At the r²SCAN level, Y₂LiCsO₄ (Cmcm, no. 63) shows a c-axis hole effective mass of 2.9 m_0, a mh* along a of 6.0 m_0 and a hole effective mass along the b axis of 32 m_0.